First-principles data

1. wurtzite aluminum nitride in P6₃mc, No. 186, Na replacing Al (Na_Al), charge -1, spin 1/2, about Cs symmetry, nucleus: Al with 4 N at 1.87 to 1.88 Å, 1.88 Å from the atom with the most spin, mean of 2 alike: DD-PBE0 on HSE06 geometries ²⁷Al quadrupolar coupling constant 4.13 MHz, atomic spin population (Voronoi partitioning) -0.003 electrons
2. α-alumina in R-3c, No. 167, Ca–N complex (Ca_Al–N_O), charge -1, spin 1/2, about C1 symmetry, nucleus: Al with 5 O at 1.88 to 1.97 Å and 1 N at 1.96 Å, 1.96 Å from the atom with the most spin: hybrid DFT (HSE06) ²⁷Al quadrupolar coupling constant -5.41 MHz, EFG asymmetry parameter η 0.34, atomic spin population (Voronoi partitioning) -0.002 electrons, s-projected spin magnetization within the atom's PAW sphere -0.002 electrons, l = 1 component of the spin population in the atom's PAW sphere -0.004 electrons